formula; space group; theory; result
Al2SbP; R-3m; PET-OMAD-S (machine-learned potential); mean atomic volume 19.1 Å³ per atom
HfWVC2; R3m; LDA; density of states N(E) averaged over approximately EF ± 0.2 eV 0.322 states/eV per atom